Computed values

TaN (P-6m2) (WC-type structure, in uniaxial strain normal to (10-10), lateral lattice held) was studied in DFT-r2SCAN, where its tension-positive in-plane direct stress along [-12-10] at the highest stress reached equals 18.4 GPa, its in-plane normal stress perpendicular to [-12-10] at maximum stress (tension positive) equals 10.1 GPa, its d<sub>min</sub>(Ta–N) at peak stress (neighbor pairs of the unstrained lattice) equals 2.24 Å and its longest Ta-N distance at maximum stress among pairs that are neighbours in the undeformed lattice equals 2.56 Å.

Within DFT-r2SCAN, copper (Fm-3m) (in uniaxial strain normal to (111), lateral lattice held) (remark: past the first instability in r2SCAN) is found to have a tension-positive in-plane direct stress along [1-10] at the highest stress reached of 9.51 GPa, an in-plane normal stress perpendicular to [1-10] at maximum stress (tension positive) of 9.51 GPa, a minimum Cu–Cu distance at maximum stress among atoms that are neighbors in the unstrained crystal of 2.53 Å and a d<sub>max</sub>(Cu–Cu) at peak stress over the neighbour pairs of the undeformed lattice of 2.89 Å.